When a substitutional iridium impurity at the hafnium site in baddeleyite-type hafnium dioxide (total magnetic moment 1 μB for q = -4 and 0 μB for q = -5, metastable configuration at q = -5) is calculated with DFT-HSE06 (remark: one charge is never the lowest (negative U); an unsure charge correction; the host also self-traps holes; such values missed their lab check), the emission bandwidth at 0 K for hole capture by a center of charge -5 is 0.50 eV.